Simulation summary

Ca3PdSb3 (C2/m); r2SCAN+rVV10; plasma energy: 2.39 eV; RMS Fermi velocity: 3.86 ×10⁵ m/s; ρ0λ product: 36.7 ×10⁻¹⁶ Ω m²; smallest principal plasma frequency: 1.66 eV; largest principal plasma frequency: 2.89 eV; ρλ along the most favorable axis: 27.7 ×10⁻¹⁶ Ω m²